Simulation summary

ωB97M-V/SMD//B3LYP-D4 with no outer waters gives aqueous [ScF(H2O)5]²⁺ (octahedral, singlet) a highest occupied molecular orbital (HOMO) energy of -12.798 eV, a LUMO eigenvalue (state may have diffuse character) of 0.318 eV, a Gibbs energy of solvation in a continuum solvent of -971.2 kJ/mol and a dipole moment μ about the centre of mass of 12.63 D.
DD-r²SCAN + one-dimensional multiphonon theory with HSE06 coupling gives H in an interstitial position neighboring O-site N (H_{i}–N_{O}) in monoclinic HfO2 (O site surrounded by 4 Hf atoms averaging 2.20 Å away, m_tot(q = -1) = 1 μB, m_tot(q = -2) = 0 μB, q = -1 not in its ground-state configuration) (remark: one charge is never the lowest (negative U); the pair isn't bound at some charges; the host also self-traps holes; from an extrapolated curve; other routes probably dominate; near or past the s-wave limit, so it only shows fast capture; such values missed their lab check badly, and real capture can be far faster) a direct multiphonon hole capture cross-section at 300 K, charge state -2 of 5.2e-19 cm².
PBEsol on rescaled r²SCAN geometries predicts that a free-standing 0.65 nm diameter [0001] nanowire of NbSi2 (niobium silicide) (#180) (15 atoms per unit cell, composition Nb5Si10) (remark: not checked against measurements; partly reconstructed from the ideal cut) has an energy per atom relative to the bulk crystal at 0 K of 1.219 eV/atom and a (E − E_bulk)/A at 0 K (A the nominal surface area) of 2.19 J m-2.
r²SCAN+rVV10 gives the reaction Si-O + HF → Si-F + H-O of one molecule with one Si-O bond in amorphous SiOCN with 11 at.% H (Si40O40N18C10H14 model) (transition state of the reaction at one 1.63 Å bond chosen for a low-energy saddle point, where the Si under attack has 4 O neighbours and the leaving O has 2 Si, its other bond lying at 144° to this one) (remark: the glass is a bond-switching model) a q_Bader(attacked Si) of 3.26 e, a q_Bader(leaving O) of -1.56 e, a partial charge (Bader) on the molecule's F of -0.80 e and a net Bader charge on the transferring H of 0.68 e.
transition-state theory on rev-vdW-DF2//r²SCAN+rVV10 gives the reaction Hf(OtBu)4 → Hf(OtBu)3* + OtBu* (Hf(OtBu)4 = tetrakis(tert-butoxo)hafnium) at a full inhibitor layer of butanethiol (bound by BuSH → C4H9S* + ½ H2; 6.1 per nm²), less one molecule per cell, on clean copper (111) surface (10 Pa gas pressure, 1.48 nm² cell) (remark: not checked against measurements; a surface atom is drawn up, over an unknown barrier; from a constrained structure, not a true saddle; the final products' energy is unknown; with estimated vibrations) a log10(net TOF / s⁻¹) at 150 °C, without competing reactions of -50.4, a log10(net TOF / s⁻¹) at 250 °C, without competing reactions of -41.6 and a log10(net TOF / s⁻¹) at 350 °C, without competing reactions of -35.6.
LC-ωPBE-D3(BJ)/SMD//B3LYP-D4 predicts that the aqueous cleavage of the In-N bond of In(OH)F(H2O)-NHIn(OH)2(H2O) (a cluster model of InN) by OH⁻ (3 further explicit waters, etchant at 1 mol/L, hydrolysis) (remark: this method missed its lab check; includes the metal's uptake of water; the metal may hold too few waters; forms with a further bridge, which can be much lower, were left out) has a ΔG(separated reactants → reactant complex) at 25 °C of -42.4 kJ/mol, a G(TS) − ΣG(isolated reactants) for In–N bond cleavage at 25 °C of 20.8 kJ/mol and a Gibbs free energy of the product complex relative to the separated reactants at 25 °C of -29.1 kJ/mol.
HSE06 + transition-state theory with r²SCAN prefactors gives O vacancy in a-InGaZnO4 (168-atom supercell, sample 5) (remark: a learned potential made the glass; not checked against measurements; corrected for the glass's own relaxation) a log10 D (cm²/s) at 100 °C, q = +2 of -17.5, a log10 D (cm²/s) at 200 °C, q = +2 of -14.1, a log10 D (cm²/s) at 300 °C, q = +2 of -11.9 and a log10 D (cm²/s) at 400 °C, q = +2 of -10.4.
HSE06-D3(BJ)//r²SCAN+rVV10 gives the reaction [C4H9O3P]H* + Hf(NEtMe)4 → [C4H9O3P]Hf(NEtMe)3* + HNEtMe (Hf(NEtMe)4 = tetrakis(ethylmethylamido)hafnium) at a full inhibitor layer of butylphosphonic acid (bound by BuPO3H2 + OH* → PC4H10O3* + H2O; 3.4 per nm²) on amorphous SiO2 surface with an OH density of 4.1 nm⁻² (A = 1.45 nm² per cell) (remark: not checked against measurements; a chelated product may be lower; one patch of a glass that a learned potential made; the slab has a lower form) a ΔE, separated reactants → adsorbed products of -1.81 eV and a reaction energy from the separated reactants to the separated products of -1.52 eV.
r²SCAN on r²SCAN+rVV10 geometries predicts that a free-standing (100) film of 8 cation layers cut from polar orthorhombic (Pca21) Hf0.5Zr0.5O2 (polar axis c, Hf and Zr in alternate planes, with 2 × (O replaced by 2 F) on each face per 26 Å² cell) (remark: not checked against measurements) has a specific surface energy (mean of both faces, relative to the crystal and free HF and H2O at 0 K) of -1.2 J m-2, an energy above the monoclinic bulk (space group P21/c), with HF and H2O referenced to the free molecules at 0 K of -191.7 meV per cation, a relative energy of the parent bulk polymorph, referenced to bulk monoclinic P21/c of 54.6 meV per cation, a ΔE_rxn per O exchanged for 2 F (clean-slab reference, HF consumed, H2O formed, negative if favored) of -2.266 eV and a vacuum level step across the film (positive-polarization side minus negative-polarization side) of -0.19 eV.
LAK on r²SCAN geometries gives an O atom (bonded to 1 Ga and 3 Zn at 1.88 to 2.02 Å) in non-crystalline Ga-Zn oxide of metal composition Ga:Zn = 1:5 (quenched, defect-free, sample ID 1) (remark: such values missed their lab check; a learned potential made the glass) a ¹⁷O quadrupole coupling C_Q (eQV_zz/h) of 2.81 MHz.
PBE0-D3(BJ)//ωB97X-D3(BJ) predicts that SeF⁻ formation by electron attachment to gas-phase SeHF with loss of a neutral hydrogen atom (remark: not checked against measurements) has a reaction threshold energy from thermochemistry at 0 K of 0.82 eV.
r²SCAN+rVV10//rev-vdW-DF2 gives the dissociation of adsorbed HCHO into adsorbed HCO and H on Ru(10-15) (remark: not checked against measurements) a reaction energy with each species adsorbed separately of -0.66 eV.